DFT results

Compound & Symmetry & Functional & Result \\
\hline
BOYS & R-3 & r2SCAN & average QTAIM atomic volume of Sr 16.7 Å^3; average QTAIM atomic volume of Y 12.3 Å^3; average QTAIM atomic volume of B 1.6 Å^3; average QTAIM atomic volume of O 15.6 Å^3 \\
Pt2CoZr5 & Pbam & r2SCAN & average QTAIM atomic volume of Zr 15.7 Å^3; average QTAIM atomic volume of Co 21.9 Å^3; average QTAIM atomic volume of Pt 28.9 Å^3 \\